First-principles data

r2SCAN ΔSCF on r2SCAN+rVV10 geometries run on Cl-terminated Si(100)-(2×1) (one Cl per dimer atom), I atom (bonded to Si of the surface) of reacted TiI4 (split into ClI3Ti (with Cl from the slab, with no bond to the surface) and I (on Si)), adsorbed at a surface density of 0.85 × 10¹⁴ per cm² (remark: not checked against measurements; other products may be lower) finished: core-level I 3d5/2 binding-energy shift (relative to I bonded to Ti in gaseous titanium tetraiodide) = -1.14 eV, initial-state part of the I 3d5/2 shift (relative to I bonded to Ti in gaseous titanium tetraiodide) = 0.19 eV, final-state (screening) part of the I 3d5/2 shift (relative to I bonded to Ti in gaseous titanium tetraiodide) = -1.33 eV
PBEsol ΔSCF on r2SCAN+rVV10 geometries run on pristine monoclinic HfO₂(1̄11), I atom (bonded to Hf, and to Hf of the surface; I-Hf 2.93 Å, I-surface Hf 3.18 Å) of intact adsorbed HfI4, adsorbed at a surface density of 0.76 × 10¹⁴ per cm² (remark: not checked against measurements) finished: I 3d5/2 binding energy shift relative to I bonded to Hf in gas-phase HfI₄ = -2.06 eV
r2SCAN ΔSCF on r2SCAN+rVV10 geometries run on hydroxylated anatase TiO2(001), with 4.7 terminal OH per nm², I atom (in I2Ti; bonded to Ti; accepting an H bond from O; one of 2 alike) of the adsorbed product of the step O-H* + O-TiI3* → (O)2TiI2* + HI (earlier: TiI4 binds at O-H and loses I as HI), coverage 0.78 per nm² (remark: not checked against measurements; the real surface's full reconstruction is left out; the product may have lower forms) finished: core-level I 3d5/2 binding-energy shift (relative to I bonded to Ti in gaseous titanium tetraiodide) = -1.10 eV, initial-state part of the I 3d5/2 shift (relative to I bonded to Ti in gaseous titanium tetraiodide) = -0.31 eV, final-state (screening) part of the I 3d5/2 shift (relative to I bonded to Ti in gaseous titanium tetraiodide) = -0.79 eV
PBEsol ΔSCF on r2SCAN+rVV10 geometries run on (2×2) phase of fcc-site O on Ir(111) at 1/4 ML coverage, I atom (bonded to Ti, and to 3 Ir of the surface; one of 2 alike) of intact adsorbed TiI4, adsorbed at a surface density of 0.98 × 10¹⁴ per cm² (remark: not checked against measurements; at best metastable, as a reacted form is lower; a bond of the surface opens) finished: core-level I 3d5/2 binding-energy shift (relative to I bonded to Ti in gaseous titanium tetraiodide, after adding the adsorbate-free surface's work function) = -0.63 eV